compound; space group; case; method; result
Al₅CoTaTi₃(110) slab; P4mm, No. 99; 5.9 Å thick; r2SCAN meta-GGA; "mean distance to the nearest neighbour 2.667 Å; distance between the film's outermost nuclei 4.094 Å; shortest distance between two atoms 2.388 Å"
Cu₂GePd₆(10-10) slab; P-62m, No. 189; 12.5 Å thick; r2SCAN meta-GGA; "mean distance to the nearest neighbour 2.541 Å; distance between the film's outermost nuclei 10.82 Å; shortest distance between two atoms 2.471 Å"
ordered InTe₀.₄Se₀.₄S₀.₂(11-20) slab; R3m, No. 160; 8.3 Å thick; DFT (PBEsol); "mean distance to the nearest neighbour 2.752 Å; distance between the film's outermost nuclei 7.081 Å; shortest distance between two atoms 2.542 Å"
MgAg2GeS4; I-4; (100) surface, 14.1 Å film; HSE06 hybrid DFT; "mean distance to the nearest neighbour 2.306 Å; distance between the film's outermost nuclei 14.63 Å; shortest distance between two atoms 2.143 Å"
CuPd₂Sn₄(10-11) slab; R-3m, No. 166; 11.0 Å thick; r2SCAN meta-GGA; "mean distance to the nearest neighbour 2.656 Å; distance between the film's outermost nuclei 9.378 Å; shortest distance between two atoms 2.606 Å"
Hf₂Ir₃Mg(101) slab; P4/mmm, No. 123; 6.0 Å thick; r2SCAN meta-GGA; "mean distance to the nearest neighbour 2.593 Å; distance between the film's outermost nuclei 4.919 Å; shortest distance between two atoms 2.555 Å"
Al₃Ni₂Rh(101) slab; P4/mmm, No. 123; 13.8 Å thick; r2SCAN meta-GGA; "mean distance to the nearest neighbour 2.461 Å; distance between the film's outermost nuclei 12.66 Å; shortest distance between two atoms 2.352 Å"
Ni₄Pd₄Rh; -; (100) slab, thickness ≈ 8 Å, indices referred to the ordered cell, Pt substituted for the outermost Ni; DFT (PBEsol); "mean distance to the nearest neighbour 2.584 Å; height between the outermost atoms 6.827 Å; distance from a replaced site to the nearest atom of the rest of the film 2.583 Å"